Computed values

[r²SCAN] YScS in P3m1: formation energy = -1.43 eV atom⁻¹